Calculations on SiNF (space group #31) with r²SCAN+rVV10 yield a rms displacement along one axis at 298 K (Si) of 0.074 Å, a rms displacement along one axis at 298 K (N) of 0.082 Å and a rms displacement along one axis at 298 K (F) of 0.111 Å. Calculations on SrAc2H4S2 (space group #139) with DFT (r2SCAN) yield a rms displacement along one axis at 298 K (Sr) of 0.096 Å, a rms displacement along one axis at 298 K (Ac) of 0.077 Å, a rms displacement along one axis at 298 K (H) of 0.161 Å and a rms displacement along one axis at 298 K (S) of 0.088 Å. Calculations on manganese(II) tellurite (space group #62) with r²SCAN+U yield a rms displacement along one axis at 298 K (Mn) of 0.092 Å, a rms displacement along one axis at 298 K (Te) of 0.076 Å and a rms displacement along one axis at 298 K (O) of 0.094 Å. With r²SCAN+rVV10, we obtain for CaLa2Se4 (space group #122) a rms displacement along one axis at 298 K (Ca) of 0.113 Å, a rms displacement along one axis at 298 K (La) of 0.088 Å and a rms displacement along one axis at 298 K (Se) of 0.092 Å.